| Formula | Symmetry | System | Theory | Result |
|---|---|---|---|---|
| SbTeSe | C2/m, No. 12 | (100)-oriented surface, 6.3 Å thick layer | r2SCAN | surface energy 0.2 J/m² |
| InAuCa | Pnma, No. 62 | (100)-oriented surface, 14.6 Å thick layer | r2SCAN+D4 | work function 2.8 eV |